## L10 AuFe
DFT (r2SCAN) results
states at the Fermi level per eV per atom of its element (Fe 3d): 0.61
states at the Fermi level per eV per atom of its element (Au 5d): 0.14